Calculated properties

Within r2SCAN+rVV10, a surface Hf atom (bonded to 6 O; 1.7 Å below the adsorbate-free surface's top heavy atom) beside reacted SiMe3Cl (split into C3H9Si (on N) and Cl (on Hf)) on aminated monoclinic HfO2(001), with 3.8 bridging NH2 and 3.8 bridging OH per nm² (coverage 0.95 per nm²) (remark: the surface is metastable, as it has a lower form; other products may be lower) is found to have a shortest bond length Hf-O of 1.96 Å and a longest bond length Hf-O of 2.20 Å.
Within r2SCAN+rVV10, a Hf atom (in Cl3H2Hf2O3; bonded to 3 O, and to 2 O of the surface) of the adsorbed product of the step Hf-O-H* + HfCl4 → Hf-O-HfCl3* + HCl (earlier: HfCl4 binds at O-H and loses Cl as HCl, then H2O replaces the grafted group's Cl with OH, releasing HCl (three times)) on α-cristobalite SiO2(101) with 4.9 single silanols per nm² (coverage 0.61 per nm²) (remark: the product may have lower forms) is found to have a shortest bond length Hf-O of 1.96 Å, a longest bond length Hf-O of 2.08 Å, a shortest bond length Hf-O (to the surface) of 1.93 Å, a longest bond length Hf-O (to the surface) of 2.26 Å and a height above the adsorbate-free surface's top heavy atom of 1.1 Å.